First-principles data

We ran r2SCAN+rVV10 with PBEsol's Born charges and ε∞ on perovskite BaTiO3 with 1 Ba replaced by Cd in a supercell of 8 formula units (stress-free, space group Cm, pseudocubic axes a ≤ b ≤ c, single domain at 0 K and fixed strain) (remark: this method missed its lab check; functionals give different space groups; seems to include a switch that may be irreversible; the cell is polar, so this may be a frozen ferroelectric's response) and found that its ΔD/(ε0 ΔE) along a between E = ±1 MV/cm is 213, its field-induced polarization along a at 1 MV/cm (stiffer sense) is 10.03 μC cm⁻², its stored energy density at 1 MV/cm along a (stiffer field polarity) is 4.17 J/cm³, its field-induced polarization along a at 1 MV/cm (softer sense) is 27.47 μC cm⁻² and its energy storage density at 1 MV/cm along the a axis, in the softer sense is 6.47 J/cm³.